Computed values

the aqueous cleavage of the Ga-As bond of Ga(OH)2(H2O)-AsH2 (a cluster model of GaAs) by water (no further explicit waters, etchant at 1 mol/L, hydrolysis) was studied in ωB97M-V/SMD//B3LYP-D4 (remark: this method missed its lab check; the metal has fewer neighbors than in many solids, so may react far more easily than its film; the metal may hold too few waters; ωB97M-V's barriers on metals are below measured ones), where its Gibbs free energy barrier at 25 °C (largest rise from the reactants or any preceding minimum) equals 98.1 kJ/mol and its log10 of the per-bond transition state theory rate in s⁻¹ at 25 °C in pure H2O equals -4.4.
Within r2SCAN-D4/SMD//B3LYP-D4, the wet chemical oxidation of the Si-Si bond of Si(SiH3)F2-SiH3 (Si cluster model) with aqueous H2SO5 (stepwise oxidation by 1 molar preassociated etchant with 3 added explicit waters) (remark: this method missed its lab check) is found to have a Gibbs free energy barrier at 25 °C (largest rise from the reactants or any preceding minimum) of 52.9 kJ/mol and a log10 k (Eyring, per bond, k in s⁻¹, 25 °C, 1 M preassociated etchant) of 3.5.
Mo-O bond breaking by H2PO4⁻(aq) in MoO3 modeled as a MoO2(OH)-OMoO2OH cluster (with 3 extra explicit water molecules and 1 M etchant, route where the new group first attaches to the metal) was studied in ωB97M-V/SMD//B3LYP-D4 (remark: this method missed its lab check; the vibrations don't confirm a saddle; the metal has fewer neighbors than in many solids, so may react far more easily than its film; the metal may hold too few waters; ωB97M-V's barriers on metals are below measured ones; forms with a further bridge, which can be much lower, were left out), where its Gibbs free energy barrier at 25 °C (largest rise from the reactants or any preceding minimum) equals 34.9 kJ/mol and its log₁₀(k_TST/s⁻¹) per bond (25 °C, [etchant] = 1 M) equals 6.7.
the aqueous cleavage of the Ge-O bond of Ge(OH)3-OSi(OH)3 (a cluster model of SiGe's oxide) by water (3 further explicit waters, in pure water, an alternative to the lowest path found, associative path) was studied in LC-ωPBE-D3(BJ)/SMD//B3LYP-D4 (remark: this method missed its lab check), where its Gibbs free energy barrier at 25 °C (largest rise from the reactants or any preceding minimum) equals 52.8 kJ/mol.
Within PBE0-D3(BJ)/SMD//B3LYP-D4, the aqueous cleavage of the Si-O bond of Si(OH)2-O in the ring Si(OH)2O(SiH2O) (a cluster model of strained SiO2) by acid hydrolysis with H3O⁺ (with 3 extra explicit water molecules and 1 M etchant, via an associative route) (remark: this method missed its lab check; probably too high, as the hydronium must stay beside the bond) is found to have a Gibbs free energy barrier at 25 °C (largest rise from the reactants or any preceding minimum) of 48.0 kJ/mol and a log₁₀(k_TST/s⁻¹) per bond (25 °C, [etchant] = 1 M) of 4.4.
Within ωB97M-V/C-PCM//B3LYP-D4, the aqueous reaction SiF3-NH2 + HF + H3O⁺ (Si–N cleavage, silicon nitride cluster model) (reactants plus 3 explicit H2O, preformed etchant complex conc. 1 M, associative mechanism, alt. to lowest path found) (remark: this method missed its lab check; ωB97M-V's Si-N barriers are far below those from measured etch rates) is found to have a Gibbs free energy barrier at 25 °C (largest rise from the reactants or any preceding minimum) of 63.7 kJ/mol.
Si-Sn bond breaking by HF2⁻(aq) in SiGeSn modeled as a SiF3-SnH3 cluster (with 3 extra explicit water molecules and 1 M etchant, via an associative route) was studied in ωB97M-V/SMD//B3LYP-D4 (remark: this method missed its lab check; rough, as its top isn't a saddle), where its Gibbs free energy barrier at 25 °C (largest rise from the reactants or any preceding minimum) equals 24.8 kJ/mol, its log₁₀(k_TST/s⁻¹) per bond (25 °C, [etchant] = 1 M) equals 8.4 and its decimal logarithm of the second-order Eyring rate coefficient per bond in dm³ mol⁻¹ s⁻¹ at 25 °C and infinite dilution equals 8.4.
hydrolysis of the Ge–Ge bond in the SiGe cluster model Ge(GeH3)(SiH3)(OH)-GeH3 in aqueous solution (pure water, 3 explicit water molecules added, direct adduct-free alternative to the lowest pathway identified) was studied in LC-ωPBE-D3(BJ)/SMD//B3LYP-D4 (remark: this method missed its lab check; rough, as a constrained structure stands in for a saddle; ωB97M-V's barriers for Ge and SiGe are far above those from measured etch rates), where its Gibbs free energy barrier at 25 °C (largest rise from the reactants or any preceding minimum) equals 163.0 kJ/mol.